DFT results

Crystal; Space group; Case; Method; Remark; Result
F5GaMg; No. 15; (100) in-plane biaxial strain of -3.6%, no out-of-plane cell relaxation; hybrid DFT (HSE06); -; "avg. NN distance r_NN 1.857 Å; distance from fluorine to the closest atom in its first coordination shell 1.827 Å; longest center-to-vertex distance in the F coordination polyhedron 1.964 Å"
antiperovskite Yb3AlC; Pm-3m; -; SevenNet-0 (machine-learned potential); -; enthalpy of formation 0.14 eV per atom
Ba2Cu2NiO2Se2; No. 139; -; AM05; doubtful: it includes the strain energy of another functional's geometry; enthalpy of formation -1.22 eV per atom
BaO8Se2Sr; No. 164; lattice fixed to that of BaSrS2O8; DD-r²SCANH; -; computed E_g 8.22 eV